{"compound": "NiTiO3", "space_group": "P1", "method": "r²SCAN+U", "electron mass (at 2° from a) [m_e]": 4.0, "electron mass (at 4° from the normal to the ac plane) [m_e]": 42}
{"compound": "Rb₂MgCdAs₂", "space_group": "P4̄m2", "method": "r²SCAN+rVV10", "elastic constant (C11) [GPa]": 67.4, "elastic constant (C12) [GPa]": 10.6, "elastic constant (C13) [GPa]": 16.6, "elastic constant (C33) [GPa]": 42.2, "elastic constant (C44) [GPa]": 10.6, "elastic constant (C66) [GPa]": 26.5}
{"compound": "Ca3SiO4Cl2", "space_group": "P21/c", "method": "r2SCAN", "r2SCAN gap without the coupling [eV]": 5.45}
{"compound": "B2 ScCu", "space_group": "Pm3̄m", "method": "r2SCAN", "unscreened plasma energy of free electrons [eV]": 5.55, "lowest plasmon [eV]": 13.04, "plasmonic quality −ε1/ε2 at 633 nm": 0.40, "sunlight absorbed by an opaque piece [%]": 40, "daylight through a 10 nm film [%]": 54, "mean interband ε2 from 800 to 2500 nm": 22}